Computed values

Q: What does DFT-r2SCAN give for 90° Shockley partial dislocation with an O interstitial in Si [Fd-3m] (Burgers vector 1/6⟨112⟩, line along ⟨110⟩, glide plane (111), core structure: glide set, with the double-period reconstruction, one defect per 15.4 Å of line)?
A: The shortest interatomic distance to O at the core in charge state 0 is 1.64 Å, the Löwdin atomic charge of O at the dislocation core (defect charge state 0) is -0.79 e, the distance of the lowest-energy site from the dislocation core centre, charge state 0 is 3.0 Å and the excess Voronoi volume of its most stable site in the clean dislocation core, for charge state 0 is 4.5 %.

Q: What does DFT-PBEsol give for O on an interstitial site at the 90° (edge) 1/2⟨110⟩ dislocation in Ir [Fm-3m] (b = 1/2⟨110⟩, line direction ⟨112⟩, slip plane (111), defect spacing of 9.4 Å along the line)?
A: The distance between O and its closest neighboring atom at the core is 1.99 Å, the Löwdin atomic charge of O at the dislocation core is -0.63 e, the distance from the dislocation core center to the most stable site is 3.4 Å and the Voronoi excess volume of its most favourable core site before segregation is 5.7 %.

Q: What does DFT-PBEsol give for O interstitial at the 1/3⟨11-20⟩{1-100} edge dislocation in Ti [P6_3/mmc] (slip vector 1/3⟨11-20⟩, slip plane (1-100), dislocation line parallel to [0001], linear defect density 1 per 9.2 Å)?
A: The nearest-neighbor distance of O in the bulk is 2.06 Å and the Lowdin charge of O, bulk is -0.63 e.

Q: What does DFT-r2SCAN give for O on C's site at the 90° Shockley partial in C [Fd-3m] (Burgers vector 1/6⟨112⟩, line along ⟨110⟩, glide plane (111), core structure: glide set, with the double-period reconstruction, one defect per 10.1 Å of line)?
A: The shortest interatomic distance to O at the core in charge state 0 is 1.39 Å, the Löwdin atomic charge of O at the dislocation core (defect charge state 0) is -0.30 e, the Hirshfeld μ(O), core site, charge state 0 is 0.02 μB, the distance of the lowest-energy site from the dislocation core centre, charge state 0 is 0.8 Å and the excess Voronoi volume of its most stable site in the clean dislocation core, for charge state 0 is 3.4 %.

Q: What does DFT-PBEsol give for interstitial O at the 1/2⟨110⟩ edge dislocation in Cu [Fm-3m] (Burgers vector 1/2⟨110⟩, line along ⟨112⟩, glide plane (111), one defect per 8.7 Å of line)?
A: The nearest-neighbor distance of O in the bulk is 1.95 Å and the Lowdin charge of O, bulk is -1.07 e.

Task: estimate the DFT-r2SCAN result for O dopant on the C sublattice at the Si core of the 30° Shockley partial on the basal plane in C1 Si1 [P6_3mc] (4H polytype, Burgers vector 1/3⟨1-100⟩, line along ⟨11-20⟩, glide plane (0001), core structure: glide set, with its core atoms paired along the line, one defect per 12.3 Å of line).
Answer: shortest interatomic distance from O in the bulk crystal (charge state +2) 2 Å and Lowdin charge of O, bulk defect in charge state +2 -0.68 e

Task: estimate the DFT-r2SCAN result for O on Te's site at the perfect screw dislocation in CdTe [F-43m] (Burgers vector 1/2⟨110⟩, line along ⟨110⟩, core structure: shuffle set, in the middle of a six-membered ring, one defect per 18.5 Å of line).
Answer: shortest interatomic distance from O in the bulk crystal (charge state 0) 2.28 Å, Lowdin charge of O, bulk defect in charge state 0 -1.21 e and ΔV_rel (bulk, q = 0) -53.8 Å³

Task: estimate the DFT-r2SCAN result for O on As's site at the As core of the 30° Shockley partial in GaAs [F-43m] (Burgers vector 1/6⟨112⟩, line along ⟨110⟩, glide plane (111), core structure: glide set, with its core atoms paired along the line, one defect per 16.0 Å of line).
Answer: shortest interatomic distance from O in the bulk crystal (charge state +1) 2.01 Å and Lowdin charge of O, bulk defect in charge state +1 -0.67 e

Q: What does DFT-PBEsol give for interstitial O at the 1/2⟨111⟩ screw dislocation in Ta [Im-3m] (Burgers vector 1/2⟨111⟩, line along ⟨111⟩, one defect per 8.5 Å of line)?
A: The distance between O and its closest neighboring atom at the core is 2.07 Å, the Löwdin atomic charge of O at the dislocation core is -0.49 e, the distance from the dislocation core center to the most stable site is 3.8 Å and the Voronoi excess volume of its most favourable core site before segregation is 1.2 %.